{"formula": "silver", "sg": "Fm3̄m, no. 225", "case": "Oᵢ, lowest-energy structure on the migration pathway", "xc": "r2SCAN", "remark": "a doubtful electronic state; the same calculation in PBEsol missed its lab check", "diagonal component of the isotropic elastic dipole tensor, P11 = P22 = P33 (positive for lattice expansion) [eV]": 8.6}
{"formula": "isolated neutral S–Lu diatomic system", "case": "lowest state found, referenced to the free atoms", "xc": "scalar-relativistic LDA", "remark": "not checked against measurements", "V(r = 1.2 Å) [eV]": 46.80, "V(r = 1.3 Å) [eV]": 29.23, "V(r = 1.4 Å) [eV]": 17.65, "V(r = 1.5 Å) [eV]": 9.555, "V(r = 1.6 Å) [eV]": 3.820, "V(r = 1.8 Å) [eV]": -2.811}
{"formula": "In-Zn-O in the amorphous phase (In:Zn at. ratio 2:1)", "case": "random atom, defects: none", "xc": "HSE06 ΔSCF on r²SCAN geometries", "remark": "not checked against measurements; a learned potential made the glass", "avg. ΔBE(Zn 2p) (4 sites, vs. mean Zn BE of the defect-free film) [eV]": -0.35, "Zn 2p core-level shift (CLS) from the mean Zn 2p BE of the defect-free film, minimum across 4 sites [eV]": -0.56, "ΔBE(Zn 2p) relative to the Zn mean in the defect-free film (max of 4 sites) [eV]": -0.08, "1σ spread of the Zn 2p core-level binding-energy shift over 4 sites [eV]": 0.22}
{"formula": "2H-tungsten diselenide", "case": "Siᵢ", "xc": "HSE06", "nearest-neighbor Si-Se distance (charge state 0) [angstrom]": 2.09, "nearest-neighbor Si-Se distance (charge state -2) [angstrom]": 2.09}